{"formula": "low-density a-InGaZnO4 (ρ = 5.53 g/cm³)", "case": "O atom (bonded to 1 In and 2 Ga; to 1 In, 2 Ga and 1 Zn without the defect; 3.49 Å from the defect) at an O vacancy (charge +2; the missing O was bonded to 2 In and 1 Ga; nearest metals In at 2.5 Å, Ga at 3.0 Å, In at 3.0 Å, Zn at 3.1 Å and In at 3.3 Å)", "xc": "r2SCAN", "remark": "such values missed their lab check; a learned potential made the glass", "C_Q (e²qQ/h) of ¹⁷O [MHz]": 3.69, "electric field gradient asymmetry parameter": 0.89}